When an In atom (neighbours O at 2.03, 2.13, 2.17 and 2.21 Å; H at 1.78 Å; nearest metal Zn at 3.01 Å; 1.78 Å from the defect) at an O vacancy holding one H (charge +1; as H on metal; the missing O was bonded to 3 In; nearest metals In at 2.0 Å, In at 2.1 Å, In at 2.3 Å, Zn at 3.1 Å and In at 3.1 Å) in InGaZnO4 in the amorphous phase is calculated with r²SCAN (remark: such values missed their lab check, which had only other elements; a learned potential made the glass), the nuclear quadrupole interaction constant C_Q(¹¹⁵In) is 397 MHz and the quadrupolar asymmetry is 0.82. When polar orthorhombic (Pca21) HfO2 ((001) film at +3% biaxial strain, single domain, axis 1 the long one and 3 along the polarization as counted from fluorite) is calculated with r2SCAN+rVV10 (remark: not checked against measurements), the d33,f along the film normal is -7.05 pm/V. We ran PBEsol on r2SCAN geometries on 1/2[1-10](111) slip in cubic boron nitride [F-43m] (in the shuffle set, with 10×10²⁰ free electrons per cm³) (remark: not checked against measurements) and found that its unstable stacking-fault energy, relaxed only along the normal is 6555 mJ/m². When nitrogen in an interstitial position (N_i) in zinc oxide (charge +1, spin 1, about Cs symmetry, nucleus: O with 4 Zn at 1.91 to 1.99 Å, 3.75 Å from the atom with the most spin, mean of 2 alike) is calculated with r2SCAN on HSE06 geometries, the C_Q(¹⁷O) is -1.10 MHz and the Voronoi atomic spin population ρ is 0.008 electrons. When the C2/m-CuAl(010)/F (7.4 nm⁻²)/C2/m-CuAl(010) stack (listed from the bottom up, close-packed rows parallel) is calculated with r²SCAN (remark: an idealized interface; a lower structure may exist), the average QTAIM (Bader) charge of the interlayer F atoms is -0.99 e, the shortest F–Al interatomic distance is 1.80 Å and the shortest F–Cu interatomic distance is 2.60 Å. When the homogeneous gas-phase silylation step MoO2Cl2 + SiH2Cl2 → MoO2(SiHCl2)Cl + HCl is calculated with PW6B95-D3(BJ)//ωB97X-D3(BJ) (remark: not checked against measurements; a species has a lower, rearranged form), the ΔH_rxn at 298 K is 112.3 kJ/mol. We ran r2SCAN+rVV10 on a single Pd adatom on a 1-ML pseudomorphic Pd film on Mo(110) (remark: not checked against measurements; the added element's arrangement is assumed) and found that its hopping diffusion barrier E_hop along the lowest-barrier direction is 0.345 eV. When a surface O atom (bonded to H and Si, and to Hf of the adsorbate; level with the adsorbate-free surface's top heavy atom) beside intact adsorbed Hf(OEt)4 on hydroxylated α-cristobalite SiO2(101) (single silanols, 4.9 OH/nm²) (coverage 0.61 per nm²) is calculated with PBEsol ΔSCF on r2SCAN+rVV10 geometries (remark: its lab check passed, but had no case like this; at best metastable, as a reacted form is lower), the BE(O 1s) relative to E_vac of the surface prior to adsorption (single-line experimental calibration) is 538.71 eV and the O 1s core-level shift with respect to the substrate line is 0.77 eV. We ran ωB97M-V/SMD//B3LYP-D4 on the aqueous cleavage of the Si-O bond of Si(OH)3-OAs(OH)2 (a cluster model of arsenic-doped oxide) by HF with H3O⁺ (3 further explicit waters, etchant at 1 mol/L, its parts already together, associative path) (remark: this method missed its lab check; the change with temperature is unreliable) and found that its Gibbs free energy of activation ΔG‡ at 80 °C for the greatest climb from the reactants or any previously reached minimum is 61.0 kJ/mol and its decadic logarithm of the Eyring–Polanyi rate per bond in s⁻¹ at 80 °C with the pre-formed etchant complex at 1 mol dm⁻³ is 3.8. We ran CCSD(T)//ωB97X-D3(BJ) on gaseous BCl2Br (name: bromodichloroborane) and found that its first vertical ionization energy is 11.13 eV and its adiabatic ionization energy is 10.90 eV. When the reaction HfCp(NMe2)3 → C11H22HfN3* + H* (by C-H scission; HfCp(NMe2)3 = (cyclopentadienyl)tris(dimethylamido)hafnium) at a full inhibitor layer of 3-hexyne (bound by hexyne → C6H9* + ½ H2; 3.2 per nm²), less one molecule per cell, on clean Ru(0001) surface (1.57 nm² cell, gas at 10 Pa) is calculated with transition-state theory on r2SCAN+rVV10 (remark: not checked against measurements; with estimated vibrations), the Arrhenius activation energy of the reaction from the adsorbed state at 250 °C is 0.80 eV, the log10 of the pre-exponential factor for the reaction from the adsorbed state in s⁻¹ at 250 °C is 8.4, the log k (base 10, k in s⁻¹) for the surface reaction from the adsorbed state at 250 °C is 0.7, the base-10 logarithm of the reverse rate coefficient in s⁻¹ at 250 °C is 8.0 and the log10 of the reaction probability per surface collision at 250 °C is -12.1. We ran RPBE on r2SCAN geometries on one impact of a neutral 66 eV Ar atom on graphite(0001) (incident along the normal, on a line that passes 0.70 Å from C at the top and 0.72 Å from C at the top, slab at 0 K, at the moment of the greatest force on the projectile) (remark: not checked against measurements; one trajectory, not a mean) and found that its potential energy U, with U = 0 for the slab at rest and the projectile infinitely far away is 27.02 eV. When an atomic Cl adsorbate on the Al termination of RuAl(100) after preadsorption of O to an areal density of 20.5 atoms/nm² (1.07 nm² cell) is calculated with optB88-vdW//rev-vdW-DF2 (remark: the same calculation in rev-vdW-DF2 missed its lab check on clean surfaces; the surface itself rearranges; the layer rearranges into a lower form than its reference; may include a further rebuilding of the surface), the chemisorption or physisorption energy (negative if bound) is -3.47 eV and the ΔE_ads relative to the clean surface (positive = weaker adsorption) is 0.77 eV. When the reaction cyclo[C(CH2CH3)(SiCl2)CHCHCHCH]* → cyclo[C(CH2CH3)(SiCl)CHCHCHCH]* + Cl* on Ni-terminated δ-Ni2Si(100) (axes b < a < c) is calculated with r2SCAN+rVV10//rev-vdW-DF2 (remark: the same calculation in rev-vdW-DF2 missed its lab check), the E_a from the adsorbed reactant is 0.33 eV. When the gas-phase reaction Al(CH3CH(CH2)CH3)2(N(CH3)2) → Al(CH3CH(CH2)CH2)(CH3CH(CH2)CH3) + HN(CH3)2 is calculated with transition-state theory on ωB97M(2)//PBE0-D3(BJ) with Lindemann falloff (remark: the same calculation in ωB97M-V missed its lab check on main-group rates; the saddle lies below the separated products), the log10 k(T, p) in s⁻¹ for T = 300 °C, p = 100 Pa, bath gas N2 is -3.1. We ran PBE0-D3(BJ) on the gas-phase reaction Si(OtBu)4 + HF → SiF(OtBu)3 + tBuOH (remark: not checked against measurements; the barrier from the reactants' complex may be much higher) and found that its single-step enthalpy barrier at 298 K from separated reactants is 76.4 kJ/mol and its Eyring activation entropy of one step at 298 K and 1 bar, with separated reactants as reference is -148 J/(mol K). We ran RPBE on r2SCAN+rVV10 geometries on Ta (single atom) / free-standing pristine hexagonal SiO2 bilayer (remark: not checked against measurements; a lower path may be missing; a trap on the path costs more to leave; assumes that the spin changes freely) and found that its through-sheet diffusion barrier from where the atom lands is 1.28 eV. When the Ca–Ag pair (neutral atoms, isolated) (lowest electronic state found, the interaction energy over the bare nuclei's repulsion) is calculated with scalar-relativistic r2SCAN (remark: not checked against measurements), the screening function at an interatomic distance of 0.25 Å is 0.180, the screening function at an interatomic distance of 0.3 Å is 0.144, the screening function at an interatomic distance of 0.35 Å is 0.113, the screening function at an interatomic distance of 0.4 Å is 0.0905, the screening function at an interatomic distance of 0.45 Å is 0.0736 and the screening function at an interatomic distance of 0.5 Å is 0.0607. When an isolated slab with 8 metal-atom layers built from bulk ferroelectric Pca21 Hf0.5Zr0.5O2 in the (011) orientation (polar axis c, Hf and Zr in alternate planes, with 3 HCl taken up on each face per 37 Å² cell) is calculated with one-shot HSE06 on r2SCAN+rVV10 orbitals and geometries (remark: not checked against measurements), the total energy of the corresponding bulk phase relative to the bulk m-phase (P21/c) is 66.1 meV per cation. When gaseous AuCl(CNMe)⁺ (doublet, cation of: chloro(methyl isocyanide)gold) is calculated with ωB97X-D3(BJ), the d(Au–Cl) is 2.228 Å, the distance from central Au to ligand C is 2.001 Å and the ∠C–Au–Cl is 180 deg. When the gas-phase ion-pair formation e⁻ + V(O)Me2 → VMe2⁺ (rearranged) + O⁻ + e⁻ is calculated with CCSD(T)//ωB97X-D3(BJ) (remark: not checked against measurements; some of this molecule's thresholds have a large triples correction), the thermodynamic threshold (T = 0 K) is 12.11 eV. When a single molybdenum adatom on copper (110) subjected to 1.5% in-plane biaxial compression is calculated with r2SCAN+rVV10 (remark: this method missed its lab check on metal adatoms; functionals disagree on its spin; one such structure, met by chance), the E_ad from the free atom, after surface incorporation or rearrangement is -3.336 eV. We ran scalar-relativistic r2SCAN on the Rb–Ta pair (neutral atoms, isolated) (lowest electronic state found, spin-unrestricted) and found that its ⟨S²⟩ at 1.4 Å is 6.02, its ⟨S²⟩ at 1.5 Å is 6.02, its ⟨S²⟩ at 1.6 Å is 6.03, its ⟨S²⟩ at 1.8 Å is 6.04, its ⟨S²⟩ at 2 Å is 6.06 and its ⟨S²⟩ at 2.2 Å is 6.15. When aqueous [Ru(C3H6NO3)(H2O)4]²⁺ (octahedral, doublet, ligand bound by 1 amine N and 1 carboxyl O, protonated at alcohol O; ligand, in any protonation state: L-serinate) is calculated with B3LYP-D4/C-PCM with no outer waters, the Ru–O(carboxyl) bond length is 1.969 Å, the Ru–N_amine bond distance is 2.071 Å, the r_min(Ru–O_water) is 2.028 Å and the max. ruthenium–water bond length r(Ru–O_w) is 2.144 Å.